Calculated properties

compound; case; method; remark; Fermi energy relative to the Si VBM at which charge states +2 and +1 are equally stable [eV]; depth of the (+2/+1) transition level below the Si conduction band edge [eV]; ε(+2/+1) − E_VBM, a-SiO2 [eV]; depth of the (+2/+1) defect level below the conduction band edge of amorphous SiO2 [eV]; Fermi energy relative to the Si VBM at which charge states 0 and -1 are equally stable [eV]; depth of the (0/-1) transition level below the Si conduction band edge [eV]
missing Si atom near the interface of SiO2 with Si(001) (model 3); d = 0.6 Å into Si from interface 2, site coordinated by 2 O and 2 Si atoms; HSE06; "one site in one model; one charge is only metastable; includes a wider rearrangement of the stack; not converged with the cell's size; this method missed its lab check"; -1.09; 2.21; 3.06; 4.41; 1.83; -0.71